Simulation summary

LaScO3 (#194) / GGA-PBE / energy of formation -3.46 eV per atom
InGaTe2, 2D form, two layers, turned 180°, Te over Te / PBE+D4 (remark: doubtful) / electron affinity 3.96 eV
TiSnO4 (#65), 1 + 1 superlattice / DFT-LDA / volume 10.9 Å³ per atom
KLaSb (#44) / GGA-PBEsol / volume 34.8 Å³ per atom
In2AlGaSb4 (#6), 1 + 1 superlattice / PET-OMAD-S (machine-learned potential) / elastic Debye temperature 220.3 K
Pb4GeCSn2 (#156), 1 + 1 superlattice / r²SCAN / density of states within about 0.4 eV of the Fermi level 0.406 states/eV per atom
CoO2, 2D form, two layers, parallel, O over O / rev-vdW-DF2 / work function 7.94 eV
Bi2SeTe2, 2D form, two layers, parallel, Te over Se / HSE06@PBE / computed smallest direct gap 1.151 eV